We ran LAK on r²SCAN geometries on an In atom (bonded to 6 O at 2.07 to 2.32 Å) in non-crystalline InGaZnO₄ formed by cooling at 270 kelvin per picosecond (quenched, defect-free, sample ID 2) (remark: such values missed their lab check, which had only other elements; a learned potential made the glass; the sign means little, as η is near 1) and found that its C_Q (e²qQ/h) of ¹¹⁵In is 272 MHz.